Mg3AuN (space group Pm-3m) by DFT (r2SCAN) -> lightness (L*) 85, color coordinate a* -6, b* coordinate in CIELAB colour space 39, C* value in CIELAB color space 40
Nb5Mo (space group Cmmm) by DFT (r2SCAN) -> lightness (L*) 81, color coordinate a* 1, b* coordinate in CIELAB colour space -1, C* value in CIELAB color space 1
Hf5Ga3S (space group P63/mcm) by DFT (r2SCAN) -> lightness (L*) 76, color coordinate a* 0.00, b* coordinate in CIELAB colour space 4, C* value in CIELAB color space 4
copper antimony diselenide (space group Pm) by r2SCAN+rVV10 -> lightness (L*) 71, color coordinate a* -1, b* coordinate in CIELAB colour space 0.00, C* value in CIELAB color space 1
La3Ni2Pt2Ge4 (space group Immm) by DFT (r2SCAN) -> lightness (L*) 68, color coordinate a* 5, b* coordinate in CIELAB colour space -5, C* value in CIELAB color space 7
Ba2Rh5Sn4 (space group Fmmm) by DFT (r2SCAN) -> lightness (L*) 75, color coordinate a* 1, b* coordinate in CIELAB colour space 6, C* value in CIELAB color space 6
Rh2InSi2 (space group I4/mmm) by DFT (r2SCAN) -> lightness (L*) 71, color coordinate a* 2, b* coordinate in CIELAB colour space -5, C* value in CIELAB color space 6
Ba3Pd2Zn3 (space group Cmcm) by DFT (r2SCAN) -> lightness (L*) 79, color coordinate a* -1, b* coordinate in CIELAB colour space 4, C* value in CIELAB color space 4
Sc4RhAu3 (space group Pmmm) by DFT (r2SCAN) -> lightness (L*) 66, color coordinate a* 11, b* coordinate in CIELAB colour space 11, C* value in CIELAB color space 16
Ti6CN (space group P-31c) by DFT (r2SCAN) -> lightness (L*) 77, color coordinate a* 1, b* coordinate in CIELAB colour space 5, C* value in CIELAB color space 5
Hf3TiPt2N (space group Immm) by DFT (r2SCAN) -> lightness (L*) 76, color coordinate a* 1, b* coordinate in CIELAB colour space 2, C* value in CIELAB color space 3
La2NiAu (space group P21/m) by DFT (r2SCAN) -> lightness (L*) 78, color coordinate a* 2, b* coordinate in CIELAB colour space 1, C* value in CIELAB color space 2
1T-cobalt diselenide by r2SCAN+rVV10 -> lightness (L*) 75, color coordinate a* 3, b* coordinate in CIELAB colour space -1, C* value in CIELAB color space 3
Pd8Bi4Se (space group Pmm2) by DFT (r2SCAN) -> lightness (L*) 82, color coordinate a* 0.00, b* coordinate in CIELAB colour space 4, C* value in CIELAB color space 4
Mn2Ni9Ge (space group P4/mmm) by DFT (r2SCAN) -> lightness (L*) 83, color coordinate a* -1, b* coordinate in CIELAB colour space 3, C* value in CIELAB color space 3
TiNiCu (space group Pnma) by DFT (r2SCAN) -> lightness (L*) 77, color coordinate a* -1, b* coordinate in CIELAB colour space -5, C* value in CIELAB color space 5